Computed values

Li3YAs2(01-12) surface in P-3m1 was studied in r²SCAN, where its surface energy equals 0.8 J/m².
Within r²SCAN, a (010)-oriented surface of CaRuO3 (calcium ruthenium trioxide) in Pnma is found to have a surface energy of 1.4 J/m².
beta-boron oxide(110) surface was studied in r²SCAN, where its surface energy equals 0.6 J/m². Experimentally, B2O3 (phase not stated) has a mean surface energy of 0.096 J/m² (solid).
Within r²SCAN, CsZr4O4(AsO4)3(001) surface in P-42m is found to have a surface energy of 0.6 J/m².
Within r²SCAN, AuCd2Zn(311) surface in Fm-3m (remark: perhaps lowered by a distortion) is found to have a surface energy of 0.4 J/m².
Within r²SCAN, HgGa2SiSb4(100) surface in I-42m is found to have a surface energy of 0.5 J/m².
Within r2SCAN+rVV10, PbSn2Po3(001) surface in I4/mmm is found to have a surface energy of 0.3 J/m².
Cs2Ni2Mo3O12(111) surface in P2_13 was studied in r2SCAN+U, where its surface energy equals 0.6 J/m².
SnGeS2(012) surface in Pmc2_1 was studied in r2SCAN+rVV10, where its surface energy equals 0.4 J/m².
The (102) surface of WRe in P4/nmm was studied in r²SCAN, where its surface energy equals 3.2 J/m².
KLiLu2O4(0001) surface in P-3m1 was studied in r²SCAN, where its surface energy equals 0.5 J/m².
MgGeSe2(10-17) surface in R-3m was studied in r²SCAN (remark: perhaps lowered by a distortion), where its surface energy equals 0.2 J/m².
The (111) surface of GdNbO3 in Pca21 was studied in r²SCAN (remark: may be polar), where its surface energy equals 1.6 J/m².
Within r²SCAN, the (11-20) surface of MgZnO2 in P3m1 is found to have a surface energy of 1.4 J/m².
The (210) surface of CuHg2GaTe4 in Pmn21 was studied in r2SCAN+rVV10, where its surface energy equals 0.3 J/m².
A (11-21)-oriented surface of NF3 (nitrogen trifluoride) in P6_3 was studied in r2SCAN+rVV10, where its surface energy equals 0.1 J/m².
Within r²SCAN, LiBa2SrGaP2H2S(013) surface in Pmm2 (remark: may be polar) is found to have a surface energy of 0.6 J/m².
ScTaB4(121) surface in Pbam was studied in r²SCAN, where its surface energy equals 2.7 J/m².
K2TiTeO6(211) surface in Fm-3m was studied in r²SCAN, where its surface energy equals 0.9 J/m².
The (10-12) surface of Ba3Sr3Ag4Te14 in P63/m was studied in r2SCAN+rVV10 (remark: perhaps lowered by a distortion), where its surface energy equals 0.5 J/m².
Within r2SCAN+rVV10, the (410) surface of SnONH in Pnma is found to have a surface energy of 1.5 J/m².
Within r2SCAN+rVV10, the (012) surface of CsGeTe2 in P21/c is found to have a surface energy of 0.3 J/m².
A (210)-oriented surface of FeTe2 (iron ditelluride) in Pa-3 was studied in r2SCAN+rVV10, where its surface energy equals 0.5 J/m².
Within r²SCAN, LiMnCuAl(110) surface in F-43m is found to have a surface energy of 1.4 J/m².